First-principles data

compound & space group & case & functional & result \\
\hline
hexagonal PtPd & P$\bar{6}$m2 & (11$\bar{2}$0) face, 6.8 Å film & PET-OMAD-S (machine-learned potential) & surface energy 1.93 J/m2 \\
monoclinic Ti$_3$AgAl$_4$ & P2/m & W$_\text{Ti}$ center (next to 8 Al and 4 Ti), 16.7% W & HISS & density of states within about 0.4 eV of the Fermi level 0.364 states/eV per atom \\